Mo1 Pt1 Zn1 in #99 by r2SCAN -> mass density 13.38 g/cc, avg. NN distance rNN 2.717 Å, lattice parameter a 2.719 Å, lattice constant c 11.96 Å, avg. NN distance at the Pt site (12 neighbors) 2.759 Å